DFT results

## AlH(CH3)2* → AlH(CH3)* + CH3* on Cp-precovered (3.0 nm⁻²) Al/Sc-terminated Al3Sc(111), surface cell area 2.03 nm²
rev-vdW-DF2 results
remark: the surface itself rearranges; may include a further rebuilding of the surface
d(Al–C) at the transition state for the bond being cleaved: 2.58 Å
imaginary frequency of the transition state (magnitude, rigid slab): 133 cm⁻¹
total net Bader charge of the adsorbed species in the TS geometry: -1.00 e
ΔZPE‡ (forward): 0.00 eV

## Al(C2H5)3Cl(ads) → Al(C2H5)2Cl(ads) + C2H5(ads) on Al-terminated ZrAl3-type ZrAl3(110)
rev-vdW-DF2 results
d(Al–C) at the transition state for the bond being cleaved: 3.43 Å
imaginary frequency of the transition state (magnitude, rigid slab): 40 cm⁻¹
total net Bader charge of the adsorbed species in the TS geometry: -0.86 e
ΔZPE‡ (forward): 0.00 eV

## reaction AlH(CH3)2* → AlH(CH3)* + CH3* on Al-terminated RuAl(100) precovered with 1.9 chd per nm², 1.61 nm² cell, chd: 1,3-cyclohexadiene
rev-vdW-DF2 results
d(Al–C) at the transition state for the bond being cleaved: 3.70 Å
imaginary frequency of the transition state (magnitude, rigid slab): 200 cm⁻¹
total net Bader charge of the adsorbed species in the TS geometry: -0.52 e
ΔZPE‡ (forward): -0.06 eV

## reaction Al(C2H5)2(hfac)* → Al(C2H5)(hfac)* + C2H5* on Al/Cu-terminated η2-CuAl(001) (axes b < c < a), hfac: hexafluoroacetylacetonate
rev-vdW-DF2 results
d(Al–C) at the transition state for the bond being cleaved: 2.15 Å
imaginary frequency of the transition state (magnitude, rigid slab): 18 cm⁻¹
total net Bader charge of the adsorbed species in the TS geometry: -1.73 e
ΔZPE‡ (forward): -0.01 eV